Computed values

CHGNet 0.3.0 (machine-learned potential) run on sodium tantalum osmium oxide Na2TaOsO6 [R-3] (remark: without LO-TO splitting) finished: highest optical phonon frequency at Γ = 765 1/cm
GFN1-xTB (tight binding) run on GeSi2 [Imma], pressurized to 1.5 GPa (remark: without LO-TO splitting) finished: highest optical phonon frequency at Γ = 456 1/cm
PET-OMat-S (machine-learned potential) run on CuAu-I ordered In0.5Ga0.5As (remark: without LO-TO splitting) finished: highest optical phonon frequency at Γ = 229 1/cm
PET-MAD-S 1.6 (machine-learned potential) run on NiSi2 [Fm-3m], at 12 GPa (remark: without LO-TO splitting) finished: highest optical phonon frequency at Γ = 373 1/cm
optB88-vdW run on HfTiS4 [P-3m1], -1.2% uniaxial strain along [0001] (remark: without LO-TO splitting) finished: highest optical phonon frequency at Γ = 349 1/cm
MACE-MPA-0 (machine-learned potential) run on cobalt palladium silicide CoPd2Si6 [Immm] (remark: without LO-TO splitting) finished: highest optical phonon frequency at Γ = 331 1/cm
SevenNet-l3i5 (machine-learned potential) run on rubidium vanadium oxide RbV2O5 [Pmmn] (remark: without LO-TO splitting) finished: highest optical phonon frequency at Γ = 997 1/cm
PBEsol run on Ag2Ge2O3 [R-3m], at 3 GPa (remark: without LO-TO splitting) finished: highest optical phonon frequency at Γ = 670 1/cm
PET-MAD-S 1.6 (machine-learned potential) run on gallium aluminum phosphide Ga2AlP3 [I-4m2], biaxial ε∥ = -1.6%, (001) plane (remark: without LO-TO splitting) finished: highest optical phonon frequency at Γ = 455 1/cm
MACE-MPA-0 (machine-learned potential) run on PdPtMn2 intermetallic [F-43m] (remark: not the ground state; without LO-TO splitting) finished: highest optical phonon frequency at Γ = 188 1/cm
SevenNet-0 (machine-learned potential) run on barium zirconium ruthenium oxide Ba2ZrRuO6 [P4/mmm] (remark: without LO-TO splitting) finished: highest optical phonon frequency at Γ = 621 1/cm
PET-MAD-S 1.6 (machine-learned potential) run on NaAgF2 [P4/mmm] (remark: without LO-TO splitting) finished: highest optical phonon frequency at Γ = 289 1/cm